DFT results

reaction IrO(EtCp)* → Ir(EtCp)* + O* on Ir(211)
functional: optB88-vdW//rev-vdW-DF2
remark: the same calculation in rev-vdW-DF2 missed its lab check
activation barrier from the adsorbed reactant: 0.34 eV

the reaction TaNF2* → TaNF* + F* on N-terminated ε-TaN(10-11)
functional: optB88-vdW//rev-vdW-DF2
remark: the same calculation in rev-vdW-DF2 missed its lab check
activation barrier from the adsorbed reactant: 0.70 eV

breakup of surface-bound CH₃CH₂CH₂ into surface-bound CH₃CH₂CH and H fragments on (021)-oriented, Si-terminated C49 TiSi₂ (crystal axes chosen so that a < c < b)
functional: rev-vdW-DF2
remark: this method missed its lab check
activation barrier from the adsorbed reactant: 0.93 eV

the reaction CH3F* → CH3* + F* on Si-terminated TaSi2(10-12)
functional: optB88-vdW//rev-vdW-DF2
remark: the same calculation in rev-vdW-DF2 missed its lab check
activation barrier from the adsorbed reactant: 0.73 eV
energy of the transition state relative to the gas-phase reactant: 0.47 eV

RuH(PF₃)₃* → Ru(PF₃)₃* + H* on Ru(0001)
functional: optB88-vdW//rev-vdW-DF2
remark: the same calculation in rev-vdW-DF2 missed its lab check
activation barrier from the adsorbed reactant: 0.12 eV

WI₂* → WI* + I* on W(110)
functional: RPBE//rev-vdW-DF2
remark: a bond is so stretched that an adsorbate may be little more than its pieces; the path may not begin at the reactant's pose
activation barrier from the adsorbed reactant: 0.37 eV

the reaction CHNH2* → CHNH* + H* on Si-terminated tetragonal WSi2(112)
functional: optB88-vdW//rev-vdW-DF2
remark: the same calculation in rev-vdW-DF2 missed its lab check; the surface itself rearranges
activation barrier from the adsorbed reactant: 0.93 eV

the reaction CH2NH2* → CHNH2* + H* on Ni(111)
functional: rev-vdW-DF2
remark: this method missed its lab check
activation barrier from the adsorbed reactant: 0.59 eV